DFT results

## Mo(PF₃)₃* → Mo(PF₃)₂* + PF₃* on hex. MoSi₂(101̄1) (Si-term.)
harmonic transition-state theory on r2SCAN+rVV10//rev-vdW-DF2 results
remark: the same calculation in rev-vdW-DF2 missed its lab check on barriers
log10 k_fwd (s⁻¹) at 200 °C: -5.7
log10 k_fwd (s⁻¹) at 300 °C: -2.3
log10 k_fwd (s⁻¹) at 400 °C: 0.1
log10(k_rev/s⁻¹) at 300 °C, per site at unit coverages: 0.3

## F/AlN(0001) at θ = 0.75 F per surface Al, surface Al atom (bonded to 3 N and F; 1.8 Å below the adsorbate-free surface's top heavy atom) beside intact adsorbed HF, coverage 1.00 per nm²
PBEsol ΔSCF on r2SCAN+rVV10 geometries results
remark: its lab check passed, but had no case like this; the slab has an unscreened polarization field; partly dissociated, with a bond stretched by over 18%; the slab's own field lowers the top's lines by roughly 0.55 eV against the substrate's; a bond of the surface opens
Al 2p3/2 binding energy shift relative to the substrate peak: 0.93 eV

## (2×1)-reconstructed Si(100) surface with one Si–OH and one Si–H per dimer, all Si–OH on the same side of the row, adsorbed product of the step O-H* + GaMe3 → O-GaMe2* + CH4, coverage 0.85 per nm²
r2SCAN on r2SCAN+rVV10 geometries results
remark: the surface is metastable, as it has a lower form; the product may have lower forms
ΔE_vac (adsorbate-covered minus adsorbate-free surface): -0.06 eV

## dissociative step Si₂Cl₆* → 2 SiCl₃* on the Si-terminated TaSi₂(101̄2) slab precovered to 15.7 F nm⁻², 1.53 nm² cell
harmonic transition-state theory on optB88-vdW//rev-vdW-DF2 results
remark: the same calculation in rev-vdW-DF2 missed its lab check on clean surfaces' barriers; the surface itself rearranges; the layer rearranges into a lower form than its reference; the layer has a lower arrangement that the search missed; the barrier may be far too high, as the path may not begin at the reactant's lowest pose; counts from the reactant's rearranged layer; the top may be too high, as its layer is in a higher form than the reactant's; the search may have missed a lower arrangement of the layer; may include a further rebuilding of the surface; may be too fast, as any rise to the separated fragments isn't counted; further bonds break past the saddle
log10 k_fwd (s⁻¹) at 200 °C: -30.6
log10 k_fwd (s⁻¹) at 300 °C: -23.0
log10 k_fwd (s⁻¹) at 400 °C: -17.7